Compound & Space group & Method & Bulk modulus K [GPa] \\
\hline
Mg2PbHg3Se3Te3 & Cm & PET-MAD-S 1.6 (machine-learned potential) & 35 \\
AuSnSb2 & Cmmm & GGA-PBEsol & 72 \\
Ir$_{4}$Ni & R$\bar{3}$m & GGA-PBEsol & 353 \\
MgCdZn2Te2S2 & P2 & GGA-PBEsol & 53 \\
NbMo2C2N & Amm2 & PET-OMat-S (machine-learned potential) & 333 \\
Zr$_{2}$Nb$_{2}$CN$_{3}$ & P4mm & PET-OMAD-S (machine-learned potential) & 245 \\
PtNi2Si4 & R-3m & HSE & 184 \\
MgAuPtAl & F-43m & PET-OMat-S (machine-learned potential) & 124 \\